With a collision-limit estimate on ωB97M-V//PBE0-D3(BJ), we obtain for the gas-phase reaction HfCl3(NiPr2) → HfCl3 + NiPr2 (remark: not checked against measurements) a log10 of an upper bound on the high-pressure rate constant in s⁻¹ (200 °C) of -24.9, a log10 of an upper bound on the high-pressure rate constant in s⁻¹ (300 °C) of -17.1 and a log10 of an upper bound on the high-pressure rate constant in s⁻¹ (400 °C) of -11.6.
Calculations on an O interstitial (O(i)) in FeSi-type ruthenium monosilicide (P213, no. 198) (using elemental reference phases for the atomic chemical potentials) with rev-vdW-DF2 with HSE06 band edges (remark: an unsure finite-size correction; a lower state may be missing; not checked against measurements) yield a formation energy with Fermi level in mid gap of 0.70 eV and a most stable charge with Fermi level in mid gap of 0.00 e.